First-principles data

crystal; case; functional; remark; result
Ta(CH3O)5 adsorbed on Al-terminated Al3Ta(110) precovered with 7.5 CH3 per nm²; 1.86 nm² cell; rev-vdW-DF2; this method missed its lab check on clean surfaces; adsorbate binding energy (negative = attractive) -0.58 eV
Ru(CH2CHCHCH2)(PhEt) adsorbed on Ru(0001) precovered with 3.8 NH per nm²; 1.59 nm² cell, PhEt: ethylbenzene; optB88-vdW//rev-vdW-DF2; the same calculation in rev-vdW-DF2 missed its lab check on clean surfaces; "adsorbate binding energy (negative = attractive) -2.03 eV; ΔE_ads relative to the clean surface (positive = weaker adsorption) 1.23 eV"
N2H4 on Rh(211) with 9.4 preadsorbed NH per nm²; lateral cell area: 1.07 nm²; RPBE//rev-vdW-DF2; the same calculation in rev-vdW-DF2 missed its lab check on clean surfaces; "adsorbate binding energy (negative = attractive) -0.04 eV; ΔE_ads relative to the clean surface (positive = weaker adsorption) 0.90 eV"
SiMe3Cl adsorbed on α-cristobalite SiO2(101) with 2.4 OSiMe3 and 2.4 OH per nm²; adsorbed without dissociation, 0.61/nm²; RPBE-D3//r2SCAN+rVV10; "not checked against measurements; one of several forms of this termination"; electronic adsorption energy ΔE_ads, exothermic negative -0.41 eV